First-principles data

Within r²SCAN+rVV10, P63/mmc V2AlC(0001) on R-3m HgIn(01-12) is found to have a work of separation of 3.06 J/m², a shortest distance across of 2.74 Å and a contact potential of 0.837 eV.